Computed values

- NiFeGe₂ [Pmc2₁], (001) biaxial strain, ε = -1.5%: DFT (PBE) volume 13 Å³ per atom